Computed values

crystal  space group  functional  remark  heat of formation [eV atom⁻¹]
WMo6  R-3m  HSE06  -  0.00
inverse perovskite Sr3SnO  -  r2SCAN+D3(BJ)  -  -1.74
LaYGeSe  R3m  PBEsol  -  -1.44
CaCuSiGe2  I4mm  HSE06  doubtful: it includes the strain energy of another functional's geometry  -0.24
Ag3AuInSn  P3m1  r2SCAN+SOC  doubtful: it includes the strain energy of another functional's geometry  0.06
TaHfC2  R3m  r²SCAN  -  -0.68
Zr4Ti3NbGe4  I-42m  r²SCAN  -  -0.81
ZnPt5  C2/m  LDA  -  -0.23
ordered Ta0.75Nb1.25Mo  I4/mmm  BEEF-vdW  -  -0.10
Pt5Au  P-62m  PBEsol  -  0.10
Ag3ScCl6  R-3  MACE-MPA-0 (machine-learned potential)  -  -1.22
SnPtS2Se2  C2/m  HSE06+D3(BJ)  -  -0.48
Mg3WP3  Cmcm  PET-MAD-S 1.6 (machine-learned potential)  -  -0.14
ordered In0.4Ga0.4Al0.2As  R3m  PET-OMat-S (machine-learned potential)  -  -0.30
BaRhCl6  R-3m  PBEsol  -  -1.31
BaBeGeO4  Cm  r2SCAN+D3(BJ)-ATM  doubtful: it includes the strain energy of another functional's geometry  -2.65
MgTl2Se4  R-3m  LDA  doubtful: it includes the strain energy of another functional's geometry  -0.44
Cu3AgIn  Cm  PBEsol  -  0.04
Sn5Si3  P-43m  r²SCAN  -  0.14
PtAl6Si2  P-62m  HSE06  doubtful: it includes the strain energy of another functional's geometry  -0.31
1T-Li2NiO2  -  r²SCAN  -  -1.65
Pt5RuGe2Si  Amm2  r²SCAN  -  -0.39
NaAlH2  Cmcm  HSE06  -  -0.13
RbNaZnO2  C2/m  r²SCAN  -  -1.44